1. FeNbO4 [Pnc2]: r2SCAN meta-GGA (remark: not the ground state) largest spin moment on one atom 4.053 μB
2. Ba₂H₂S [P3̄m1], under an applied pressure of 6 GPa: r2SCAN meta-GGA change in volume -12.31 %
3. Te₂V [P3̄m1]: DFT-LDA (remark: doubtful) lowest optical phonon at the zone centre (negative if imaginary) 111.0 cm⁻¹
4. Bi₂O₇Sr₂ [Imma], under biaxial strain of +1% in the (010) plane, other dimensions fixed: M08-SO calculated band gap 4.0 eV